Simulation summary

crystal; system; theory; remark; result
baddeleyite-type HfO2; Cr_Hf defect, charge +2, spin 1, about C1 symmetry, nucleus: O with 3 Hf at 2.05 to 2.14 Å, 5.23 Å from the atom with the most spin; HSE06; a lower, rearranged state exists; "Fermi contact hyperfine coupling a_iso of ¹⁷O -7.03 MHz; uniaxial hyperfine constant b of the oxygen-17 nucleus (A∥ = a + 2b) -7.69 MHz; nuclear quadrupole coupling constant of ¹⁷O -0.77 MHz; quadrupolar asymmetry parameter ηQ 0.81; net spin within the atom's Voronoi cell 0.089 electrons; s contribution to the site's PAW-sphere spin magnetisation 0.002 electrons"
low quartz (SiO2); P_Si defect, charge 0, spin 1/2, about C2 symmetry, nucleus: O with 2 Si at 1.61 to 1.62 Å, 4.09 Å from the atom with the most spin, mean of 2 alike; DD-PBE0 on HSE06 geometries; this charge is never the stable one; "Fermi contact hyperfine coupling a_iso of ¹⁷O -4.56 MHz; uniaxial hyperfine constant b of the oxygen-17 nucleus (A∥ = a + 2b) -1.66 MHz; nuclear quadrupole coupling constant of ¹⁷O -5.13 MHz; net spin within the atom's Voronoi cell 0.009 electrons"